- amorphous In-Ga oxide (In:Ga = 1:1), O atom (bonded to 2 In and 1 Ga at 1.89 to 2.16 Å), defect-free, quenched sample 5: r2SCAN with semicore states (remark: such values missed their lab check; a learned potential made the glass) ¹⁷O C_Q 5.80 MHz
- amorphous In-Ga-Zn oxide (In:Ga:Zn = 1:1:4), nearest metal to an H on metal at an O vacancy holding two H (charge 0): r2SCAN (remark: such values missed their lab check; a learned potential made the glass; some sites include a lasting rearrangement of the glass) arithmetic mean of the unsigned ⁶⁷Zn quadrupole couplings C_Q (eQV_zz/h) at 7 such zinc sites 14.4 MHz, minimum absolute nuclear quadrupole coupling constant C_Q of zinc-67 among 7 sites where that atom is zinc 9.5 MHz, upper end of the range of ⁶⁷Zn C_Q magnitudes across 7 sites occupied by zinc 20.2 MHz, ⁶⁷Zn C_Q magnitude std. dev. (1σ, 7 Zn sites) 3.8 MHz, arithmetic mean of the unsigned ⁷¹Ga quadrupole couplings C_Q (eQV_zz/h) at 4 such gallium sites 11.5 MHz, ⁷¹Ga nuclear quadrupole coupling constant C_Q (smallest absolute value, 4 sites with Ga in that position) 6.1 MHz
- hydroxylated α-Al2O3(1-102), with 4.1 terminal OH and 4.1 bridging OH per nm², after adsorbing 0.8 HF per nm², 1.22 nm² cell: r2SCAN+rVV10 (remark: the starting surface has a lower form) pre-modification mean Bader charge of surface O that becomes bonded to 1 added H -1.40 e, mean Bader charge of surface O bonded to 1 added H, after modification -1.36 e
- β-Ga2O3 (space group C2/m), C on O's site next to interstitial H, on the O site with 3 Ga neighbours at a mean 1.91 Å, net spin 1 μB at charge 0 and 0 μB at charge -1: r2SCAN (remark: one charge is never the lowest (negative U); the host also self-traps holes; such values missed their lab check) photoluminescence linewidth at 0 K for recombination of a valence-band hole with the defect in charge state -1 0.50 eV
- rutile (titania), Re_Ti: r2SCAN d_min(Re–O), q = +1 1.94 Å, distance of the Re atom from the lattice site, charge +1 0.00 Å, d_min(Re–O), q = 0 2.00 Å, distance of the Re atom from the lattice site, charge 0 0.00 Å, d_min(Re–O), q = -1 1.99 Å, distance of the Re atom from the lattice site, charge -1 0.01 Å
- amorphous TiSi2O6, one Cl2 molecule, at one cell's lowest site, centred 3.06 Å from the nearest atom of the undisturbed glass, closest contact Cl to O 2.50 Å: rev-vdW-DF2 on r2SCAN+rVV10 geometries (remark: not checked against measurements; a learned potential made the glass; for the intact gas, which may also react with the glass) dissolution energy (referenced to the free gas, negative if favorable) -0.33 eV
- reaction Cu(P(CH3)3)(Cp)* → Cu(Cp)* + P(CH3)3* on Al-terminated θ-CuAl2(001) precovered with 2.7 CH3CH(CH2)CH3 per nm², 1.83 nm² cell: harmonic transition-state theory on RPBE//rev-vdW-DF2 (remark: the surface itself rearranges; a bond is so stretched that an adsorbate may be little more than its pieces; the layer rearranges into a higher form than its reference, and a lower one may exist; the search may have missed a lower arrangement of the layer; may be too fast, as any rise to the separated fragments isn't counted; the reactant is unbound in this method, so this means little) log10 k_f(200 °C) in s⁻¹ 8.0, log10 k_f(300 °C) in s⁻¹ 8.8, log10 k_f(400 °C) in s⁻¹ 9.4
- C diffusion along the coherent interface of Ir(111) with Ru(0001), matched at 1:1 surface cells, rotated by 0°, Ru strained by 0.5% and 0.5%: r2SCAN (remark: this method missed its lab check; an idealized interface) segregation energy relative to the most stable site in bulk Ir (negative = favourable) -0.50 eV
- the reaction Co(acac)2(g) + 2 SiH4(g) → CoSi2(s) + 2 CH3CCH(g) + 2 HCHO(g) + 2 CO(g) + 5 H2(g), acac: acetylacetonate: rev-vdW-DF2 (remark: this method missed its lab check, putting depositions too far uphill) reaction energy from total electronic energies 6.67 eV, Gibbs free energy change at 200 °C for gaseous reactants and products each at 1 bar 0.30 eV, Gibbs free energy change at 300 °C for gaseous reactants and products each at 1 bar -0.84 eV, Gibbs free energy change at 400 °C for gaseous reactants and products each at 1 bar -2.00 eV
- amorphous HfO2 with 6.7 OH per nm², C atom (bonded to 2 F, and to O and Hf of the surface) of intact adsorbed CF2, coverage 0.84 per nm²: HSE06 ΔSCF on r2SCAN+rVV10 geometries (remark: not checked against measurements; one small patch, and a learned potential made the glass; partly dissociated, with a bond stretched by over 18%; at best metastable, as a reacted form is lower; a bond of the surface opens) XPS chemical shift of C 1s vs. C bonded to 2 F in CF2(g) -5.28 eV
- transition state in the aqueous oxidation of the Si-B bond of SiH2(OH)-BH3⁻ (a cluster model of boron-doped silicon) by H2O2 with HF, 3 further explicit waters, etchant at 1 mol/L, its parts already together, one-step oxidation; at this point: Si-O forms, B-O forms, Si-B breaks, O-O breaks and H transfer: B3LYP-D4/C-PCM Si–B_LG distance (LG: leaving group) 2.087 Å, imaginary frequency magnitude 594 1/cm, internuclear distance of the nascent Si–O bond 2.107 Å, attack angle relative to the bond to the leaving group 74 deg
- antipolar Pbca phase of HfO2 with 12.5% of the cations replaced by Al, another 6.25% by Si and 3.12% of the O atoms removed for charge compensation, stress-free, one quasi-random Hf26Al4Si2O62 cell: LDA (remark: not checked against measurements) min(a_pc, b_pc, c_pc) 4.898 Å, intermediate axis length of the pseudocubic unit cell 4.968 Å, largest pseudocubic lattice parameter 5.102 Å
- H-saturated diamond(111) with every topmost C atom capped by one H, etch step (*C)3CH + NF2(g) → (*C)3C• + NHF2(g) (NF2• taking H), 0.88 nm² cell: r2SCAN+rVV10 (remark: not checked against measurements; a state is metallic, and so sensitive to the k-mesh) energy change on adsorption of the intact reactant (negative if bound) -0.15 eV
- gaseous CFBr3, name: tribromofluoromethane: binary-encounter-Bethe (BEB) theory on G0W0 levels//ωB97X-D3(BJ) (remark: not checked against measurements) electron-impact TICS at 100 eV 14.2 Å², electron-impact TICS at 200 eV 11.1 Å², electron-impact TICS at 500 eV 6.41 Å², electron-impact TICS at 1000 eV 3.87 Å²
- gallium(III) nitride, O_N-H_i associate, net spin 1 μB at charge +1 and 0 μB at charge 0, in a metastable form at charge +1: HSE06 (remark: one charge is never the lowest (negative U); the pair isn't bound at some charges; such barriers missed their lab check, and real ones can be far lower) ΔE_b for electron capture, q = +1 (classical, from potential energy curves along the configuration coordinate) 0.15 eV, non-radiative electron-capture barrier by Marcus theory, starting from charge state +1 0.23 eV, hole capture barrier from Marcus theory (initial charge state 0) 0.00 eV
- amorphous-phase WO3, reaction W-O + H2 → W-H + H-O of one molecule with one W-O bond, at one 2.02 Å bond picked as typical, with the attacked W bonded to 5 O, and the leaving O to 2 W at an angle of 170° to the bond: rev-vdW-DF2 on r2SCAN+rVV10 geometries (remark: not checked against measurements; a learned potential made the glass; its cells are open ones, with large voids; the search is unsure in glasses with a metal) relative energy ΔE of the reactant complex (free gas + empty glass = 0) -0.11 eV
- non-crystalline In–Ga–Zn oxide with [In]:[Ga]:[Zn] = 10:1:1, O atom (bonded to 3 In at 2.00 to 2.12 Å), defect-free, quenched sample 7: LAK on r2SCAN geometries (remark: such values missed their lab check; a learned potential made the glass) ¹⁷O C_Q 4.41 MHz
- the aqueous cleavage of the Ga-O bond of Ga(OH)2(H2O)-OGa(OH)2(H2O) (a cluster model of Ga2O3) by HF2⁻ with NH4⁺, 3 further explicit waters, etchant at 1 mol/L, its parts already together, a path on which the metal first binds the new group: ωB97M-V/C-PCM//B3LYP-D4 (remark: this method missed its lab check; includes the metal's uptake of water; the metal may hold too few waters; forms with a further bridge, which can be much lower, were left out) activation free energy from the separated reactants to the first transition state (Ga–F bond formation) at 25 °C -15.2 kJ mol⁻¹, ΔG of the first intermediate (bond unbroken, new non-aqua ligand on the metal) vs. separated reactants at 25 °C -46.6 kJ mol⁻¹, free energy of the Ga–F bond-forming/H-transfer transition state TS2 at 25 °C relative to the reactants at infinite separation -33.6 kJ mol⁻¹
- SiH3SiH2 adsorbed on Si-terminated IrSi(011) (axes b < a < c) precovered with 2.5 CH2CHCH2 per nm², 1.57 nm² cell: RPBE//rev-vdW-DF2 (remark: the same calculation in rev-vdW-DF2 missed its lab check on clean surfaces; an adsorbate has partly split) adsorption energy relative to that on the clean surface (positive = destabilized) 0.78 eV
- Co(acac)2 adsorbed on Co/Si-terminated CoSi(100) precovered with 1.9 acac per nm², 1.56 nm² cell, acac: acetylacetonate: RPBE//rev-vdW-DF2 (remark: the same calculation in rev-vdW-DF2 missed its lab check on clean surfaces; it binds differently on the clean surface) adsorption energy relative to that on the clean surface (positive = destabilized) 0.64 eV
- amorphous SiO2 with 1.4 free OH per nm², etch step (*O)Si(OH)3 + H2O(g) → *OH + Si(OH)4(g) (H2O breaking the last Si-O back bond; once the site has reacted with 2 H2O), at the Si that starts bonded to O at 1.62, O at 1.63, O at 1.63 and O at 1.64 Å, whose 1.64 Å bond breaks, 1.45 nm² cell: transition-state theory on r2SCAN+rVV10 (remark: this method missed its lab check on barriers; a higher saddle may lie on the way; one patch of a glass that a learned potential made; one site of one small amorphous model; the barrier may be largely the molecule's release from another site; the products lie above the transition state; the surface is metastable, as it has a lower form) log₁₀ of the barrier-crossing rate (s⁻¹ per free site) from the gas phase at 600 °C and 1 Torr -2.2, log10 of the rate constant in s⁻¹ for reaction from the adsorbed state at 25 °C -19.1, log10 of the rate constant in s⁻¹ for reaction from the adsorbed state at 250 °C -5.2, log10 of the rate constant in s⁻¹ for reaction from the adsorbed state at 600 °C 2.3
- hexagonal WS2 (2H, P63/mmc) with 6.25% I occupancy of the S site (2.3×10²¹ I atoms/cm³), bulk layered crystal, periodic array of neutral dopants, at the undoped r2SCAN+rVV10 lattice, no spin-orbit coupling: r2SCAN on r2SCAN+rVV10 geometries (remark: not checked against measurements) rigid-band Fermi level above the CBM of the pristine host at the same electron density 0.272 eV, electronic density of states at E_F from the undoped band structure, rigidly filled with the same number of conduction electrons 1.6e+22 per eV per cm³
- Ti-substituted Pca2₁ HfO2, 6.25% of cation sites, (111) film at -2% biaxial strain, one quasi-random Hf30Ti2O64 cell, uniform polarization reversal through the tetragonal structure: r2SCAN+rVV10 (remark: not checked against measurements) energy barrier to polarisation reversal, ΔE_b 65.5 meV per formula unit, E_reversed − E_initial (dopants fixed in place) -1.6 meV per formula unit, P_s along c (ΔP/2) 58.7 μC/cm², out-of-plane component of the spontaneous polarization (P_s) 35.0 μC/cm²
- Si(111), with one H on each top Si atom, etch step (*Si)GeH2Cl + H(g) → *Si• + GeH3Cl(g) (H• breaking the last Ge-Si back bond, from the Ge side), 1.15 nm² cell: rev-vdW-DF2//r2SCAN+rVV10 (remark: r2SCAN+rVV10 missed its lab check on barriers; for an etchant aimed at that atom, though a free one may go elsewhere; no saddle was found; semilocal DFT tends to lower or remove radicals' barriers) overall reaction barrier, taken as the greatest climb from any state to a later one on the energy profile including desorption 0.27 eV